First-principles data

Zr₆RhSb₂ (P6̄2m) by r²SCAN => distance between the nearest zirconium and rhodium atoms 2.67 Å, distance between the nearest zirconium and antimony atoms 3.01 Å
TiMoB (Cmcm) by r²SCAN => C44 98.5 GPa, C55 145 GPa, C66 96.5 GPa
MgSc2Zr3N6 (C2/m) by r²SCAN => Fermi-level DOS projected onto Sc 3d orbitals (per eV per Sc atom) 0.32, Fermi-level DOS projected onto Zr 4d orbitals (per eV per Zr atom) 0.41, Fermi-level DOS projected onto N 2p orbitals (per eV per N atom) 0.078
Mo₃CrRh₄ (I4/mmm) by r2SCAN+SOC => MCA constant -0.49 MJ/m³, magnetocrystalline anisotropy (MCA) -0.35 meV per magnetic atom
La₂HgO₄ (C2/m) by r²SCAN => average Bader charge of La 2.14 e, average Bader charge of Hg 0.82 e, average Bader charge of O -1.28 e
CrNbF₆ (I4/mmm) by r2SCAN+U => electron mass parallel to the c-axis 34 m_e
CaBiO₃ (P2₁/c) by r²SCAN => B/G ratio 2.23, longitudinal wave velocity 5.37 km s⁻¹, speed of sound (transverse waves) 2.84 km s⁻¹, average acoustic velocity 3.18 km s⁻¹, Debye temperature 389 K, minimum lattice thermal conductivity κ_min 1.0 W m-1 K-1
Na₅CuO₂Te (P4/mmm) by r²SCAN => bulk modulus B 36 GPa
ZrFePt₆ (P4/mmm) by r²SCAN => net magnetization 0.00 μ_B/atom
Sr₃NiInO₆ (C2/c) by r2SCAN+U => effective hole mass along the crystallographic c axis 1.9 m_e, effective hole mass mh along the reciprocal axis a* 8.1 m_e, hole effective mass along the b axis 9.3 m_e
Mg₂RhAg₂ (Cmmm) by r²SCAN => principal EFG component Vzz at the Ag site -5.28 ×10²¹ V/m², asymmetry parameter of the electric field gradient at Ag 0.93
La2MgCoO6 (R-3) by HSE06 => calculated smallest direct gap 2.85 eV
V₆CrSn (Pm3̄) by r²SCAN => calculated bandgap 0.00 eV
CaZn₃Ga₂ (Immm) by r²SCAN => real permittivity ε′ at 633 nm -4.8, imaginary part of the relative permittivity at 633 nm 33
Ag4InGa2 (Cmmm) by r²SCAN => ρλ along the worst axis 12.8 ×10⁻¹⁶ Ω m²
Cs2Tb2HfTe6 (C2/m) by r2SCAN+rVV10 => volume per atom 40.0 Å³ per atom